Formula  Symmetry  Theory  Theoretical energy gap [eV]
Sn2PbSiO8  Imm2  evGW0@r2SCAN  2.03
Al4N3As  R-3m  GGA-PBEsol  0.00